Formula	System	Theory	Remark	Cl 2p3/2 BE (vs. E_vac of the adsorbate-free surface, one-point calibration to experiment) [eV]
α-cristobalite SiO2(101) with 4.9 Q³ silanols/nm²	Cl atom (bonded to B) of intact adsorbed BCl3, coverage 0.61 per nm²	PBEsol ΔSCF on r²SCAN+rVV10 geometries	its lab check passed, but had no case like this	204.80